PET-OMAD-S (machine-learned potential) gives Ag substituting for Pt (9-fold site) in HfPt2NiSi4 (space group Pm) (1 in 8) a substitution energy of 1.84 eV.